{"formula": "amorphous InGaZnO4 generated with a cooling rate of 3 K/ps", "case": "In atom (bonded to 6 O; 2.83 Å from the defect) at interstitial H (charge +1; as a hydroxyl; nearest metals Ga at 2.3 Å, Ga at 2.6 Å, In at 2.8 Å, In at 3.1 Å and In at 3.1 Å)", "xc": "DFT-r2SCAN", "remark": "such values missed their lab check, which had only other elements; a learned potential made the glass", "¹¹⁵In C_Q [MHz]": -273, "EFG tensor asymmetry": 0.42}